With r²SCAN, we obtain for P_B in cubic BAs (F-43m) a unpaired electrons (charge +2) of 0.0, a unpaired electrons (charge +1) of 1, a unpaired electrons (charge 0) of 0.0 and a local moment on the P atom (charge +1, in its PAW sphere) of 0.11 μB.

With r²SCAN+rVV10, we obtain for Ti_i in 2H-WSe2 (remark: the spin is unsure; a lower state may be missing) a unpaired electrons (charge +2) of 2, a unpaired electrons (charge +1) of 3, a local moment on the Ti atom (charge +2, in its PAW sphere) of 1.54 μB and a local moment on the Ti atom (charge +1, in its PAW sphere) of 1.86 μB.

Calculations on Cr_i in cadmoselite (CdSe) with r²SCAN+rVV10 (remark: a lower state may be missing) yield a unpaired electrons (charge +2) of 4, a unpaired electrons (charge +1) of 5, a local moment on the Cr atom (charge +2, in its PAW sphere) of 3.49 μB and a local moment on the Cr atom (charge +1, in its PAW sphere) of 3.90 μB.

Calculations on Hf_Al in InAl7N8 (Cm) (an ordered alloy, on the 4b site with 4 N neighbours at a mean 1.89 Å) with r²SCAN (remark: a lower state may be missing) yield a unpaired electrons (charge +1) of 0.0 and a unpaired electrons (charge 0) of 1.

With r²SCAN, we obtain for In on Ti's site in rutile TiO2 (P42/mnm) a unpaired electrons (charge 0) of 1 and a unpaired electrons (charge -1) of 0.0.

With r²SCAN, we obtain for Pt_i in wurtzite AlN (P63mc) (remark: the spin is unsure; a lower state may be missing) a unpaired electrons (charge +4) of 0.0, a unpaired electrons (charge +3) of 1, a unpaired electrons (charge +1) of 1, a unpaired electrons (charge 0) of 0.0, a unpaired electrons (charge -2) of 0.0 and a local moment on the Pt atom (charge +3, in its PAW sphere) of 0.48 μB.

With r²SCAN, we obtain for Ti_i in corundum-type Ga2O3 (remark: the spin is unsure; a lower state may be missing; the guest may have taken a host atom's site) a unpaired electrons (charge +4) of 0.0.

With r²SCAN, we obtain for interstitial Co in GeSi3 (P-4m2) (an ordered alloy) (remark: a lower state may be missing) a unpaired electrons (charge +1) of 2, a unpaired electrons (charge 0) of 1, a local moment on the Co atom (charge +1, in its PAW sphere) of 1.69 μB and a local moment on the Co atom (charge 0, in its PAW sphere) of 1.12 μB.